hybrid DFT (HSE06) run on ordered La₃PTe₁.₅S₀.₅ (C2/m) finished: computed Eg = 0.0 eV
hybrid DFT (HSE06) run on NpLiAsO (P4/nmm) finished: computed Eg = 0.0 eV
hybrid DFT (HSE06) run on SnSb₄Se₇ (P2₁/m) finished: computed Eg = 0.7 eV
hybrid DFT (HSE06) run on AuPd₂Br₆ (C2/m) finished: computed Eg = 1.1 eV
hybrid DFT (HSE06) run on Hg₃Te₂I₂ (C2/c) finished: computed Eg = 2.2 eV [measured: band gap 1.93 eV (direct)]
hybrid DFT (HSE06) run on Li2ScBr5 (Cm) finished: computed Eg = 4.6 eV
DFT (r2SCAN) run on EuFr₂F₄ (I4/mmm) finished: computed Eg = 0.0 eV
hybrid DFT (HSE06) run on BaSeO4 (P21/c) finished: computed Eg = 6.1 eV
hybrid DFT (HSE06) run on YbPbCs₂Cl₆ (Fm-3m) finished: computed Eg = 2.5 eV
hybrid DFT (HSE06) run on aluminium trifluoride (AlF₃) (Cmmm) finished: computed Eg = 10.1 eV [measured: AlF3 (R-3c): band gap 11.0 eV (approximate value)]
GW (G₀W₀@r²SCAN) run on half-Heusler TiPtGe (F-43m) finished: computed Eg = 1.2 eV
hybrid DFT (HSE06) run on Rb3PrAc2Se6 (C2/m) (remark: 4f levels left out) finished: computed Eg = 3.0 eV
hybrid DFT (HSE06) run on Sc₃O₂F₅ (Pnma) finished: computed Eg = 6.8 eV
hybrid DFT (HSE06) run on AuPrGe (P6₃mc) (remark: 4f levels left out) finished: computed Eg = 0.0 eV
hybrid DFT (HSE06) run on SnCuGeTe₃ (P2₁/m) finished: computed Eg = 0.0 eV
hybrid DFT (HSE06) run on Ir₆RuHf (P4/mmm) finished: computed Eg = 0.0 eV
DFT (r2SCAN) run on LiCu2Se2 (P-3m1) finished: computed Eg = 0.0 eV
hybrid DFT (HSE06) run on Np₂LaNa₃Se₆ (C2/m) finished: computed Eg = 1.5 eV
hybrid DFT (HSE06) run on Sn₂OBrF (Cmme) finished: computed Eg = 2.4 eV
DFT (r2SCAN) run on Sn₂Pt₅Ca (Immm) finished: computed Eg = 0.0 eV
hybrid DFT (HSE06) run on MnLa₇Cl₁₂ (R-3) finished: computed Eg = 0.5 eV
hybrid DFT (HSE06) run on PdNi₃ (P6₃/mmc) finished: computed Eg = 0.0 eV
hybrid DFT (HSE06) run on Sn4TeSe3 (Pm) finished: computed Eg = 0.0 eV
hybrid DFT (HSE06) run on PaSc₂Cs₂Te₆ (C2/m) finished: computed Eg = 1.7 eV
hybrid DFT (HSE06) run on WK₂F₇ (C2/c) finished: computed Eg = 2.0 eV
hybrid DFT (HSE06) run on C11H12N4O (C2/c) finished: computed Eg = 4.1 eV
hybrid DFT (HSE06) run on K₅RbBr₆ (C2/m) finished: computed Eg = 5.6 eV
hybrid DFT (HSE06) run on SnGaInF₆ (P3m1) finished: computed Eg = 3.9 eV
hybrid DFT (HSE06) run on AuCsBr₆ (P-1) finished: computed Eg = 2.1 eV
hybrid DFT (HSE06) run on tavorite-type iron(III) hydroxide sulfate (C2/c) finished: computed Eg = 3.8 eV
hybrid DFT (HSE06) run on NpKRbF₆ (P-31c) finished: computed Eg = 4.2 eV
DFT (r2SCAN) run on Ni₉Cr₂Ge (P4/mmm) finished: computed Eg = 0.0 eV